DFT results

Crystal & Space group & Functional & Result \\
\hline
Sc4NiRu2 & R-3m & DFT (r2SCAN) & mean net atomic charge of Sc from Bader analysis 1.42 e; mean net atomic charge of Ni from Bader analysis -1.06 e; mean net atomic charge of Ru from Bader analysis -2.30 e \\
Yb2Ag7 & Cmcm & DFT (r2SCAN) & mean net atomic charge of Yb from Bader analysis 1.38 e; mean net atomic charge of Ag from Bader analysis -0.39 e \\